[RPBE//ωB97M-V] gas-phase reaction CH3F → CHF + H2 (remark: the same calculation in ωB97M-V missed its lab check on main-group barriers): one-step enthalpy of activation, 298 K = 375.6 kJ/mol
[transition-state theory on optB88-vdW//r²SCAN+rVV10] a-Al2O3 with an OH site density of 7.2 sites/nm², reaction O-H* + WF6 → O-WF5* + HF at a full inhibitor layer of aniline (bound by aniline + OH* → C6H6N* + H2O; 4.5 per nm²), 1.11 nm² cell, gas at 10 Pa (remark: not checked against measurements; a higher saddle may lie on the way; an unconfirmed saddle; one patch of a glass that a learned potential made; the slab has a lower form; with estimated vibrations): common logarithm of the forward reaction rate coefficient (per second, from the adsorbed state) at 400 °C = -8.0
[DFT-HSE06] m-HfO2, Re(Hf), net spin 2 μB at charge +1 and 3 μB at charge 0 (remark: a lower electronic state was found; the host also self-traps holes; such values missed their lab check): 0 K emission peak width (FWHM) for capture of a VBM hole by the 0 charge state = 0.47 eV
[DFT-r2SCAN] amorphous gallium-zinc oxide (5:1 Ga:Zn), Ga atom (bonded to 4 O; 3.59 Å from the defect) at an O vacancy holding one H (charge +1; as H on metal; the missing O was bonded to 3 Ga; nearest metals Ga at 2.0 Å, Ga at 2.4 Å, Ga at 2.5 Å, Ga at 3.1 Å and Zn at 3.5 Å) (remark: such values missed their lab check; a learned potential made the glass): NQCC C_Q for Ga-71 = -17.0 MHz, quadrupolar asymmetry = 0.58
[HSE06-D3//r²SCAN+rVV10] hexafluoroacetylacetone (enol) adsorbed on dried amorphous SiO2, with strained, exposed Si and 1.4 free OH per nm², coverage 0.69 per nm², intact (remark: the same calculation in r2SCAN+rVV10 missed its lab check; one small patch, and a learned potential made the glass; the surface is metastable, as it has a lower form; at best metastable, as a reacted form is lower in r2SCAN+rVV10): adsorption energy, negative when adsorption is favourable = -0.78 eV
[ωB97M-V//ωB97X-D3(BJ)] gas-phase dissociation AlCl(NMe2)2⁺ → AlCl(NMe2) + NMe2⁺ (remark: not checked against measurements; a ground state's spin is unsure; the ion is taken intact, though it has a lower isomer): dissociation energy at 0 K = 4.87 eV
[r²SCAN+rVV10] freestanding (101)-oriented tetragonal ZrO2 (P42/nmc) thin film with a thickness of 5 cation layers, indexed on a 3.6 × 3.6 × 5.2 Å cell, with 5 H2O taken up on each face per 45 Å² cell (remark: not checked against measurements; some molecules are loosely bound and turn easily; sensitive to the arrangement of H): abs(E_vac(top face) − E_vac(bottom face)) = 1.21 eV, shift in bulk-based ionization potential from the bare-slab value (averaged over both surfaces) = -1.60 eV
[B2GP-PLYP-D3(BJ)//ωB97X-D3(BJ)] dissociative electron attachment to gas-phase N2F2 yielding NF⁻ + NF, parent molecule: difluorodiazene (remark: not checked against measurements): thermodynamic energy threshold E_thr at 0 K = 3.57 eV